Formula  Symmetry  System  Theory  Electron-phonon resistivity at 300 K [micro-ohm cm]
trigonal C1 Ga2 N1 Ta4  #164  in the Ta₄Al₂CN lattice  DFT-PBEsol  23.9